the study of adsorption in HSE06 (starting from r2SCAN's structures) predicts that the (110) surface of CaCu2O4 (space group I41/a) has an adsorption energy of NH3 by HSE06 of -1.24 eV. the study of adsorption in HSE06 (starting from r2SCAN's structures) gives the (001) surface of BaY2O4 (space group Pnma) an adsorption energy of NH3 by HSE06 of -0.79 eV. the study of adsorption in HSE06 (starting from r2SCAN's structures) gives the (001) surface of WIr2Zn (space group P4/mmm) (slab: large) an adsorption energy of NH3 by HSE06 of -0.86 eV. the study of adsorption in HSE06 (starting from r2SCAN's structures) gives monoclinic Ba2Bi2O5 (100) (space group #14) an adsorption energy of NH3 by HSE06 of -0.37 eV.